[the Boltzmann equation for a metal (on r2SCAN's electron-phonon coupling, with PBEsol's spin-orbit correction)] Pt₂AgCd [I4/mmm], spin-orbit: if heavy: phonon-limited resistivity at 300 K in r2SCAN, with any correction for spin-orbit coupling = 5.78 μΩ cm, phonon-limited resistivity at 300 K along the best direction in r2SCAN, with any correction for spin-orbit coupling = 5.60 μΩ cm, ratio of the highest to the lowest resistivity by direction in r2SCAN, with any correction for spin-orbit coupling = 1.10, mean free path of electrons at 300 K in r2SCAN, with any correction for spin-orbit coupling = 19.3 nm, Drude lifetime of the electrons at 300 K = 20.0 fs, resistivity at 300 K of a square wire 8 nm wide in r2SCAN, with any correction for spin-orbit coupling = 15.8 μΩ cm
[phonons alone in r2SCAN, at 300 K] LiMgTi2NbC2O3 [R3m], spin-orbit: if heavy: phonon-limited resistivity at 300 K in r2SCAN, with any correction for spin-orbit coupling = 40.21 μΩ cm, mean free path of electrons at 300 K in r2SCAN, with any correction for spin-orbit coupling = 5.6 nm
[phonons alone in r2SCAN, at 300 K] Sr₉O₇ [P3̄m1], spin-orbit: if heavy: phonon-limited resistivity at 300 K in r2SCAN, with any correction for spin-orbit coupling = 64.27 μΩ cm, mean free path of electrons at 300 K in r2SCAN, with any correction for spin-orbit coupling = 12.1 nm
[phonons alone in r2SCAN, at 300 K] ScSiSe [P4/nmm], spin-orbit: if heavy: phonon-limited resistivity at 300 K in r2SCAN, with any correction for spin-orbit coupling = 23.93 μΩ cm, mean free path of electrons at 300 K in r2SCAN, with any correction for spin-orbit coupling = 7.0 nm
[phonons alone in r2SCAN, at 300 K] Mo₃N₂ [R3̄m], spin-orbit: if heavy: phonon-limited resistivity at 300 K in r2SCAN, with any correction for spin-orbit coupling = 33.49 μΩ cm, mean free path of electrons at 300 K in r2SCAN, with any correction for spin-orbit coupling = 2.8 nm
[phonons alone in r2SCAN, at 300 K] YZrNbB₆ [P6mm], spin-orbit: if heavy: phonon-limited resistivity at 300 K in r2SCAN, with any correction for spin-orbit coupling = 10.67 μΩ cm, mean free path of electrons at 300 K in r2SCAN, with any correction for spin-orbit coupling = 26.3 nm
[phonons alone in r2SCAN, at 300 K] MgZr2H6 [P-3m1], spin-orbit: if heavy: phonon-limited resistivity at 300 K in r2SCAN, with any correction for spin-orbit coupling = 25.16 μΩ cm, mean free path of electrons at 300 K in r2SCAN, with any correction for spin-orbit coupling = 13.2 nm
[phonons alone in r2SCAN, at 300 K] Sc₃B₃N [P3̄m1], spin-orbit: if heavy: phonon-limited resistivity at 300 K in r2SCAN, with any correction for spin-orbit coupling = 18.24 μΩ cm, mean free path of electrons at 300 K in r2SCAN, with any correction for spin-orbit coupling = 11.4 nm
[phonons alone in r2SCAN, at 300 K] NiCuAl₃ [Cmcm], spin-orbit: if heavy: phonon-limited resistivity at 300 K in r2SCAN, with any correction for spin-orbit coupling = 6.92 μΩ cm, mean free path of electrons at 300 K in r2SCAN, with any correction for spin-orbit coupling = 24.6 nm
[phonons alone in r2SCAN, at 300 K] LiAg₃ [P6₃/mmc], spin-orbit: if heavy: phonon-limited resistivity at 300 K in r2SCAN, with any correction for spin-orbit coupling = 4.31 μΩ cm, mean free path of electrons at 300 K in r2SCAN, with any correction for spin-orbit coupling = 24.4 nm
[the Boltzmann equation for a metal (on r2SCAN's electron-phonon coupling, with PBEsol's spin-orbit correction)] Mg₆GeSb [P4/nmm], spin-orbit: if heavy: phonon-limited resistivity at 300 K in r2SCAN, with any correction for spin-orbit coupling = 16.38 μΩ cm, phonon-limited resistivity at 300 K along the best direction = 11.03 μΩ cm, ratio of the highest to the lowest resistivity by direction = 51.55, mean free path of electrons at 300 K in r2SCAN, with any correction for spin-orbit coupling = 19.6 nm, Drude lifetime of the electrons at 300 K in r2SCAN, with any correction for spin-orbit coupling = 21.9 fs, resistivity at 300 K of a square wire 8 nm wide in r2SCAN, with any correction for spin-orbit coupling = 28.6 μΩ cm
[phonons alone in r2SCAN, at 300 K] Zr₃RuC [P4/mmm], spin-orbit: if heavy: phonon-limited resistivity at 300 K in r2SCAN, with any correction for spin-orbit coupling = 49.95 μΩ cm, mean free path of electrons at 300 K in r2SCAN, with any correction for spin-orbit coupling = 3.2 nm